Computed values

Sr<sub>4</sub>Ir<sub>2</sub>CoPt (Pm) by SevenNet-l3i5 (machine-learned potential) => energy of mixing from Sr2IrPt and Sr2IrCo in the R3m structure -12.13 meV/atom